DFT results

methylated amorphous SiO2 with 2.8 Si-CH3/nm² and 1.4 OH/nm² (model of SiOCH), reaction O-H* + Mo(C6H6)2 → O-Mo(C6H6)(C6H6·H)*, 1.45 nm² cell, gas at 10 Pa by transition-state theory on r2SCAN+rVV10 (remark: this method missed its lab check on sticking probabilities; a lower path may exist; a structure isn't fully relaxed; one patch of a glass that a learned potential made; the product can fall back, so it assumes a further step that takes 1 s; the slab may have a lower form) -> log10 of the net turnover frequency in s⁻¹ at 150 °C, neglecting competing reactions -9.3, log10 of the net turnover frequency in s⁻¹ at 250 °C, neglecting competing reactions -10.1, log10 of the net turnover frequency in s⁻¹ at 350 °C, neglecting competing reactions -10.6, log10 of the net turnover frequency in s⁻¹ at 450 °C, neglecting competing reactions -11.0
amorphous Si3N4 with 4.3 NH2 and 4.3 NH per 100 Å² of surface, reaction N-H* + Ru(tmm)(CO)3 → N-Ru(CO)3(tmm·H)* (Ru(tmm)(CO)3 = tricarbonyl(trimethylenemethane)ruthenium) at a full inhibitor layer of butanoic acid (bound by nPrCOOH + NH2* → C4H7O2* + NH3; 4.3 per nm²), 1.16 nm² cell, gas at 10 Pa by transition-state theory on ωB97M-V//r2SCAN+rVV10 (remark: not checked against measurements; from a constrained structure, not a true saddle; its edge-sharing tetrahedra may be unusually reactive; one patch of a glass that a learned potential made; the product can fall back, so it assumes a further step that takes 1 s; the slab has a lower form; the true top may be higher; with estimated vibrations) -> log10 of the net turnover frequency in s⁻¹ at 150 °C, neglecting competing reactions -31.3, log10 of the net turnover frequency in s⁻¹ at 250 °C, neglecting competing reactions -27.9, log10 of the net turnover frequency in s⁻¹ at 350 °C, neglecting competing reactions -25.6
amorphous Al2O3 surface with an OH density of 7.2 nm⁻², reaction [CH3O3S]* + Mo(CO)6 → [CH3O3S]Mo(CO)5* + CO at a full inhibitor layer of methanesulfonic acid (bound by MeSO3H + OH* → CH3SO3* + H2O; 3.6 per nm²), 1.11 nm² cell, gas at 10 Pa by transition-state theory on ωB97M-V//r2SCAN+rVV10 (remark: not checked against measurements; one patch of a glass that a learned potential made; the slab has a lower form; with estimated vibrations) -> log10 of the net turnover frequency in s⁻¹ at 150 °C, neglecting competing reactions -9.8, log10 of the net turnover frequency in s⁻¹ at 250 °C, neglecting competing reactions -7.8, log10 of the net turnover frequency in s⁻¹ at 350 °C, neglecting competing reactions -6.3
clean (0001) surface of ruthenium, reaction HfCp(NMe2)3 → Hf(C5H5)(NMe2)2* + NMe2* (HfCp(NMe2)3 = (cyclopentadienyl)tris(dimethylamido)hafnium) at a full inhibitor layer of acetic acid (bound by AcOH → C2H3O2* + ½ H2; 7.6 per nm²), less one molecule per cell,, 1.57 nm² cell, gas at 10 Pa by transition-state theory on rev-vdW-DF2//r2SCAN+rVV10 (remark: not checked against measurements; from a constrained structure, not a true saddle; the final products' energy is unknown; with estimated vibrations) -> log10 of the net turnover frequency in s⁻¹ at 150 °C, neglecting competing reactions -53.0, log10 of the net turnover frequency in s⁻¹ at 250 °C, neglecting competing reactions -44.2, log10 of the net turnover frequency in s⁻¹ at 350 °C, neglecting competing reactions -38.2